At the HSE06 on r²SCAN geometries level, a Ga atom (with a share of the trapped electrons; neighbours O at 1.90, 1.93 and 1.94 Å; nearest metal Zn at 2.49 Å; 3.8 Å from the defect) at an O vacancy (charge 0; the missing O was bonded to 2 Ga and 1 Zn; nearest metals Ga at 2.3 Å, Zn at 2.7 Å, Ga at 3.1 Å, Ga at 3.2 Å and Zn at 3.5 Å) in InGaZnO4 with an amorphous structure (remark: such values missed their lab check; a learned potential made the glass; includes a lasting rearrangement of the glass) shows a ⁷¹Ga quadrupole coupling C_Q (eQV_zz/h) of -25.8 MHz and a ηQ of 0.21.

At the ωB97M-V//r²SCAN+rVV10 level, Me2NNH2 adsorbed on α-cristobalite SiO2(101) with 4.9 single silanols per nm² (coverage 0.61 per nm², intact) (remark: the same calculation in r2SCAN+rVV10 missed its lab check) shows an adsorption energy (negative if bound) of -0.93 eV.